AcAlS3 in C2/m, As(S) (next to 2 Al), site fraction 1/18 / r2SCAN meta-GGA / net spin magnetization integrated over the cell 1 μ_B / highest spin magnetic moment among all atomic sites 0.339 μ_B
GaAl5P3Sb3 in Pmm2, neutral P(Al) (next to 4 P), 24 atoms per supercell / r2SCAN meta-GGA / average outward relaxation of the first-neighbor shell around the defect 0.044 Å / maximum host-atom displacement 0.135 Å
two-layer pseudowollastonite (CaSiO3) in C2/c, Sb substituting for Ca (site 2 of 2), 1 in 6 / r2SCAN+D3(BJ)-ATM / net spin magnetization integrated over the cell 1 μ_B / highest spin magnetic moment among all atomic sites 0.165 μ_B
Ti4MoIr5 in P4/mmm / PET-OMAD-S (machine-learned potential) / C44 84.75 GPa / Poisson's ratio (Hill) 0.342 / isotropic aggregate VP 5.027 km/s / transverse sound velocity vt of the polycrystalline aggregate 2.463 km/s / ΘD (elastic) 337.2 K
In3B2PAs4 in Imm2, (100) slab, 7.6 Å thin film / DFT (PBEsol) / DOS near EF (about ±0.2 eV) 0.137 states/eV per atom
HfTiMo2N2 in Pm, neutral V(Hf), 24 atoms per supercell / DFT (PBEsol) / DOS near EF (about ±0.4 eV) 0.442 states/eV per atom
Sr5Pb3F in Fmmm, neutral Sr vacancy (4-fold site), 36-atom cell / r2SCAN meta-GGA / average outward relaxation of the first-neighbor shell around the defect -0.016 Å / maximum host-atom displacement 0.206 Å
Ca2AgGa3Ge4 in C222, Li(Ga) (4-fold site), site fraction 1/9 / HSE06 hybrid DFT / substitutional energy -1.23 eV
Cu2HgSiS4 in Pmn21 / DSH / computed largest gap near EF 2.204 eV / computed gap between the highest occupied and lowest unoccupied levels 2.204 eV
W4Se2STe5 in Cm / PET-OMat-S (machine-learned potential) (remark: doubtful: it includes the strain energy of another functional's geometry) / formation energy -0.26 eV/atom
SrVSi2O7 in Cmcm, S(O) (site 4 of 4), site fraction 1/28 / DFT (PBEsol) / substitutional energy 3.83 eV
SrFeO6I in P312 / r2SCAN meta-GGA (remark: not the ground state) / computed gap between the highest occupied and lowest unoccupied levels 1.230 eV
TiSn3S2Se6 in Cm, free-standing 2D crystal, 1 ML / DFT-LDA / computed bandgap energy 0.00 eV
La2PdAs in Cmcm, (001) slab, 8.7 Å thin film / DFT (PBEsol) / surface energy σ 1.17 J/m²
NbIr8 in I4/mmm / HSE06 hybrid DFT / computed bandgap energy 0.00 eV
β-RbSiH3, (110) slab, 14.0 Å thin film / HISS+SOC / computed minimum direct energy gap 3.426 eV